Computed values

[HSE06] Tl2ZnF4 in I4/mmm, (001) surface, 20.7 Å film: electron affinity = 1.8 eV
[HSE06] monoclinic MgZnGa in C2/m, (110) surface, film thickness 11.1 Å: theoretical band gap = 0.0 eV
[rVV10] orthorhombic CaMg₄Rh in Pmma, cadmium at the magnesium position (6-fold site), on 1 of 16 sublattice sites (remark: doubtful: it includes the strain energy of another functional's geometry): substitution energy = 0.0 eV
[PBEsol] orthorhombic Sr₂MgSb₂ in Cmc2₁: lattice constant a = 4.754 Å, lattice constant b = 17.71 Å, lattice constant c = 7.869 Å, density = 4.441 g/cm³, mean distance to the nearest neighbour = 3.033 Å, mean distance from Mg to its 4 nearest neighbours = 2.904 Å
[PET-OMAD-S (machine-learned potential)] orthorhombic Zr₄Ag₃AuZn₈ in Imm2: bulk modulus = 112 GPa
[PBEsol] PtVMoSe₆, two-dimensional structure: density of states within about 0.4 eV of the Fermi level = 0.440 states/eV per atom
[r2SCAN] tetragonal ScZrZn₂ in P4/mmm, (110) surface, film thickness 4.6 Å: mean distance to the nearest neighbour = 2.789 Å, distance between the film's outermost nuclei = 2.908 Å, shortest distance between two atoms = 2.778 Å
[r2SCAN] post-titanite CaGe₂O₅, chromium at the germanium position (6-fold site), on 1 of 8 sublattice sites: theoretical gap between filled and empty levels = 0.571 eV
[r2SCAN] orthorhombic CsO4I in Pnma, (001) surface, 21.6 Å film: theoretical band gap = 3.4 eV
[PBEsol] rhombohedral Ga₄AlN₂As₃ in R3m, (112̄0) surface, film thickness 5.5 Å: surface energy = 0.5 J/m2
[PBEsol] hexagonal Ti₃Al in P6₃/mmc, (101̄1) surface, film thickness 13.5 Å: work function = 4.0 eV
[GAM] hexagonal Ba₂Zn₂SiSn in P6̄m2, potassium at the barium position, on 1 of 8 sublattice sites: density of states within about 0.4 eV of the Fermi level = 0.375 states/eV per atom
[PBEsol] TiNbMoS₆, two-dimensional structure (remark: doubtful: the cell and its end members may not have kept one structure): energy of mixing from Ti2MoS6 and Nb2MoS6 as such sheets = 12.40 meV/atom
[HSE12s] Hf₂Zr₃S₇Se₃, titanium at the hafnium position (next to 2 S and 4 Se) in a sheet, on 1 of 4 sublattice sites: theoretical widest gap near the Fermi level = 1.472 eV, theoretical gap between filled and empty levels = 1.472 eV
[PBEsol] tetragonal TiMn₂Ga₅ in I4/mmm, (100) surface, film thickness 9.5 Å: density of states within about 0.2 eV of the Fermi level = 0.556 states/eV per atom, spin polarisation near the Fermi level = -8.48 %, largest spin moment on one atom = 3.152 μB
[PBEsol] Ti6In2N in P-3m1, neutral O interstitial, 27-atom cell, from the pure elements: defect formation energy = -3.6 eV
[r2SCAN] fluorite-type AuIn₂, ruthenium at the indium position, 25% Ru doping: density of states within about 0.4 eV of the Fermi level = 0.671 states/eV per atom
[LDA] monoclinic LuYO₄ in Cm (remark: doubtful: it includes the strain energy of another functional's geometry): energy of formation = -3.4 eV/atom
[HSE06] orthorhombic La₃FeC₃ in Cmcm (remark: doubtful: it includes the strain energy of another functional's geometry): energy of formation = 0.0 eV/atom
[PBEsol] monoclinic La₃IrPt in C2/m: elastic Debye temperature = 155.7 K
[r2SCAN] rhombohedral Ca₄IrO₆ in R3̄c, carbon at the oxygen position, on 1 of 24 sublattice sites: lattice constant a = 9.314 Å, lattice constant c = 11.22 Å, mean distance from the doped site to its nearest neighbour = 1.728 Å, change in volume per atom = 0.814 %
[PBEsol] trigonal Rb₂Sb₂Al₂O₇ in P3̄m1, nitrogen at the oxygen position (5-fold site), on 1 of 14 sublattice sites: net spin moment of the cell = 1 μB, largest spin moment on one atom = 0.511 μB
[PBEsol] monoclinic In₃GaN₂As₂ in Cm, neutral indium vacancy (next to 1 N), 48-atom simulation cell (remark: doubtful): net spin moment of the cell = 0.226 μB, largest spin moment on one atom = 0.045 μB
[r2SCAN] orthorhombic Fe₃Ni₂ in Pmna, (100) surface, film thickness 6.0 Å: work function = 4.8 eV
[sX-LDA] tetragonal K₂FeGeTe₄ in I4̄2m (remark: doubtful: the run may have ended in a false, metastable or unconverged electronic or spin state): largest spin moment on one atom = 4.101 μB
[PET-OMat-S (machine-learned potential)] monoclinic NiAgCu₂Al₆ in Cm, neutral aluminum vacancy (site 4 of 6), relative to the pure elements, supercell of 30 atoms: defect formation energy = 0.9 eV
[HSE06] monoclinic LiMnF₄ in P2₁/c, (010) surface, film thickness 11.6 Å: mean distance to the nearest neighbour = 1.852 Å, distance between the film's outermost nuclei = 11.46 Å, shortest distance between two atoms = 1.809 Å
[r2SCAN] triclinic Zn₁₂SiGe₅O₂₄ in P1: energy of formation = -1.8 eV/atom
[r2SCAN] tetragonal Fe₆Co in I4/mmm, (001) surface, film thickness 9.8 Å: density of states within about 0.2 eV of the Fermi level = 0.543 states/eV per atom, spin polarisation near the Fermi level = -47.22 %, largest spin moment on one atom = 3.209 μB
[r2SCAN] orthorhombic LaCu₂Sb₂Se₂O₄ in Fmmm, silver at the copper position, on 1 of 6 sublattice sites (remark: doubtful: it includes the strain energy of another functional's geometry): substitution energy = 0.0 eV
[r2SCAN] hexagonal Zr₅Ir₃ in P6₃/mcm, rhodium at the iridium position, on 1 of 12 sublattice sites: substitution energy = 0.4 eV
[PBEsol] orthorhombic In₄AlAsSb₄ in Imm2: elastic Debye temperature = 214.7 K